Within RPBE at r2SCAN's lattice, Si on La's site next to Si on La's site in hexagonal La2O3 (P-3m1) (charge 0, C1 but nearly Cs symmetry, local vibrational mode: the 2nd highest of 6, mainly a stretch of O-Si) (remark: its lab check passed, but had no case like this) is found to have a mode frequency (harmonic) of 797 cm^-1.

Within DFT (r2SCAN), a H–N defect pair (Hᵢ–N_O) in ferroelectric orthorhombic hafnia (charge +2, at a 3-fold site of O, C1 symmetry, local vibrational mode: the 3rd highest of 4, a bend or wag of H across its bond to N) is found to have a mode frequency (harmonic) of 900 cm^-1, a harmonic vibrational frequency with the defect's ¹⁴N replaced by ¹⁵N of 894 cm^-1 and a ¹⁸O-labelled mode wavenumber in the harmonic approximation (label replacing one ¹⁶O at 1.50 Å from the N of the defect) of 898 cm^-1.

A C–S defect pair (Cᵢ–S_Si) in diamond cubic silicon (charge +1, Cs symmetry, local vibrational mode: the highest of 2) was studied in HSE06 at r2SCAN's lattice, where its harmonic frequency calculated in the 64-atom host supercell with one k-point equals 867 cm^-1.

Within RPBE at r2SCAN's lattice, a Be–Cd defect pair (Beᵢ–Cd_Ga) in wurtzite gallium(III) nitride (P6₃mc) (charge +1, C1 but nearly Cs symmetry, local vibrational mode: the 3rd highest of 7, in a phonon gap) (remark: its lab check passed, but had no case like this) is found to have a mode frequency (harmonic) of 504 cm^-1.